Simulation summary

crystal & symmetry & system & method & result \\
\hline
Ru4Rh5 & I4/mmm & Pd substituting for Rh (next to 8 Rh and 4 Ru), 1 in 15 & r²SCAN+rVV10 & density of states N(E) averaged over approximately E$_{F}$ ± 0.4 eV 0.941 states/eV per atom \\
BaIrNiSi$_{2}$ & I$\bar{4}$m2 & Ni-site Pt, 1 in every 5 substituted & HISS & density of states N(E) averaged over approximately E$_{F}$ ± 0.4 eV 0.348 states/eV per atom \\
AgAu$_{15}$In$_{4}$ & P4/mmm & In-site Sn (site 2 of 2), 1 in every 8 substituted & r2SCAN meta-GGA & density of states N(E) averaged over approximately E$_{F}$ ± 0.4 eV 0.308 states/eV per atom \\
Cr5Al8 & R3m & Ga substituting for Al (next to 9 Al and 3 Cr), 1 in 16 & DFT (PBEsol) & density of states N(E) averaged over approximately E$_{F}$ ± 0.4 eV 0.856 states/eV per atom; spin polarization ratio near the Fermi energy -1.37 %; total magnetic moment per cell 4.514 μB; maximum spin magnetic moment on a single atom 0.835 μB \\